First-principles data

r²SCAN run on Ge2O7SrZr (C2), at a temperature of 300 K finished: phonon frequency below which 50% of the heat is carried = 85 cm-1, phonon frequency below which 90% of the heat is carried = 287 cm-1